LDA on r2SCAN+rVV10 geometries gives a (0001) slab in vacuum with 6 cation layers cleaved from bulk wurtzite AlN (space group P6_3mc) (2×2 cell, with 2 × (NH2⁻ added on the positive face and H⁺ added on the negative face) per 33 Å² cell) (remark: not checked against measurements; unsure, as the film's gap is nearly or fully closed in r2SCAN+rVV10; sensitive to the arrangement of H) an E_vac(P+ face) − E_vac(P− face) of -3.18 eV.
HSE06 on r2SCAN+rVV10 geometries gives a free-standing (011) slab of polar orthorhombic (Pca21) Hf0.5Zr0.5O2 with 6 cation layers (polar axis c, Hf and Zr in alternate planes, bare) (remark: not checked against measurements; it may have no barrier to the lower form; only metastable) an E_vac(P+ face) − E_vac(P− face) of -0.75 eV.
r2SCAN on r2SCAN+rVV10 geometries predicts that a free-standing (101) film of 8 cation layers cut from polar orthorhombic (Pca21) ZrO2 (polar axis c, with 3 H2O taken up on each face and 1 × (H⁺ taken off on the positive face and H⁺ added on the negative face) per 37 Å² cell) (remark: not checked against measurements; sensitive to the arrangement of H) has an E_vac(P+ face) − E_vac(P− face) of -0.25 eV.
LDA on r2SCAN+rVV10 geometries predicts that a free-standing (001) film of 6 cation layers cut from polar orthorhombic (Pca21) HfO2 (polar axis c, with 2 × (O replaced by NH) on each face per 26 Å² cell, faces named by its polarization as cut) (remark: not checked against measurements; the film left that phase as it relaxed, and what it became depends on the search; sensitive to the arrangement of H) has an E_vac(P+ face) − E_vac(P− face) of 0.00 eV.
r2SCAN+rVV10 predicts that a (0001) slab in vacuum with 3 cation layers cleaved from bulk wurtzite GaN (space group P6_3mc) (2×2 cell, with 3 × (F⁻ added on the positive face and H⁺ added on the negative face) per 35 Å² cell) (remark: not checked against measurements; sensitive to the arrangement of H) has an E_vac(P+ face) − E_vac(P− face) of 3.12 eV.